We ran PET-OMat-S (machine-learned potential) on MnNiGa (P63/mmc) and found that its energy of formation is -0.3 eV/atom.
When orthorhombic Ag3AuCu2Sn2 (Amm2, #38) is calculated with DFT-r2SCAN, the energy of formation is 0.1 eV/atom.
When In7As2Sb5 (R3m) is calculated with MS-B86bl (remark: doubtful: it includes the strain energy of another functional's geometry), the energy of formation is -0.1 eV/atom.
When tetragonal PbSn4SeTe4 (I4mm, #107) is calculated with r2SCAN+rVV10, the energy of formation is -0.3 eV/atom.
When monoclinic MgThI2Br4 (C2/m, #12) is calculated with r2SCAN+rVV10 (remark: doubtful: it includes the strain energy of another functional's geometry), the energy of formation is -1.9 eV/atom.
When tetragonal Cu3Sn (I4/mmm, #139) is calculated with optB88-vdW, the energy of formation is 0.1 eV/atom. Experimentally, Cu3Sn (ε) has a formation enthalpy of -33 kJ/mol (298 K).
We ran DFT-r2SCAN on monoclinic Pb2HfTiO6 (Cm, #8) and found that its energy of formation is -2.6 eV/atom.
When tetragonal VAuGa2 (P4/mmm, #123) is calculated with DFT-HSE06, the energy of formation is -0.2 eV/atom.
We ran DFT-PBEsol on orthorhombic CdHg3SSeTe2 (Amm2, #38) and found that its energy of formation is -0.2 eV/atom.
We ran DFT (LDA) on Sc2LiCuO4 (R-3m) (2 + 2 superlattice) (remark: doubtful: it includes the strain energy of another functional's geometry) and found that its energy of formation is -3.0 eV/atom.
We ran DFT-r2SCAN on orthorhombic Ta2HfC3 (Immm, #71) and found that its energy of formation is -0.9 eV/atom.
When monoclinic Ba2Ag3In (Cm, #8) is calculated with r2SCAN+D3(BJ), the energy of formation is -0.3 eV/atom.
We ran DFT-r2SCAN on rock-salt RaSe (Fm-3m, #225) and found that its energy of formation is -2.2 eV/atom.
When trigonal Lu3C2 (P-3m1, #164) is calculated with PET-MAD-S 1.6 (machine-learned potential), the energy of formation is -0.5 eV/atom.
When Ti3VC2As2 (P3m1) is calculated with PET-OMAD-S (machine-learned potential), the energy of formation is -0.9 eV/atom.
We ran r2SCAN+D3(BJ) on monoclinic In2Ge2O7 and found that its energy of formation is -1.9 eV/atom.
We ran SevenNet-0 (machine-learned potential) on orthorhombic OsOBr2 (Immm, #71) (remark: doubtful: it includes the strain energy of another functional's geometry) and found that its energy of formation is -0.7 eV/atom.
When In5GaN2P2As2 (P1) is calculated with PET-MAD-S 1.6 (machine-learned potential), the energy of formation is -0.2 eV/atom.
When orthorhombic CdGePAs (I2_12_12_1, #24) is calculated with DFT (LDA), the energy of formation is -0.1 eV/atom.
We ran PET-OMat-S (machine-learned potential) on tetragonal CaNi2As2 (I4/mmm, #139) and found that its energy of formation is -0.7 eV/atom.
When monoclinic Ag4TiTe3S (Cm, #8) is calculated with PET-OMat-S (machine-learned potential), the energy of formation is -0.3 eV/atom.
We ran PET-OMat-S (machine-learned potential) on trigonal Ga2AlBAs4 (P3m1, #156) and found that its energy of formation is -0.1 eV/atom.
When MgIn2SeS2Te (P1) is calculated with DFT (LDA) (remark: doubtful: it includes the strain energy of another functional's geometry), the energy of formation is -0.7 eV/atom.
We ran DFT-r2SCAN on Ga2TeS (R3m) and found that its energy of formation is -0.2 eV/atom.